First-principles data

| compound | system | theory | remark | interfacial Hf–Ir contact density (Hf in the film, Ir in the electrode) [per nm²] | shortest Hf(film)–Ir(electrode) distance [Å] | average length of interfacial contacts between Hf atoms of the film and Ir atoms of the electrode [Å] | interfacial Zr–Ir contact density (Zr in the film, Ir in the electrode) [per nm²] | shortest Zr(film)–Ir(electrode) distance [Å] | average length of interfacial contacts between Zr atoms of the film and Ir atoms of the electrode [Å] |
|---|---|---|---|---|---|---|---|---|---|
| MFM capacitor at V = 0 (film: Pca21 Hf₀.₅Zr₀.₅O₂ (001), both electrodes: IrO₂ (100) with O termination) | 8 cation planes thick, ordered alloy, rutile IrO2 strained to fit the film, abrupt single-domain model, polarization counted from cubic fluorite, with 1/2 O added for each outermost cation at its top interface, polarized toward the top interface, reached by spontaneous reversal from the opposite polarity, at the interface that the polarization points toward | r2SCAN+rVV10 | not checked against measurements; the film reconstructed here | 7.6 | 2.88 | 3.50 | 5.0 | 3.05 | 3.25 |